Calculations on DyCd2 in P6/mmm with PBEsol yield an electrical resistivity of a square nanowire 8 nm wide at 300 K of 22.1 uOhm cm. With HSE06, we obtain for NaGaP in C2/m a theoretical smallest direct gap of 1.37 eV, a crystal density of 3.18 g cm⁻³ and an energy relative to the most stable decomposition products of -11 meV per atom. With r2SCAN, for the best-conducting or the mean polarisation, we obtain for SrMg5In2 in Immm (remark: above a zero of ε1 at 1.07 eV that is too damped to count) an energy of the first plasmon for the polarisation of highest conductivity or averaged over polarisations of 10.70 eV. With r2SCAN, we obtain for powellite (calcium molybdate) a crystal density of 4.27 g cm⁻³, an energy relative to the most stable decomposition products of -186 meV per atom and an E_coh per atom of 5.93 eV per atom. Experimentally, CaMoO4 (I41/a) has a density of 4.23 g/cm³ (powellite).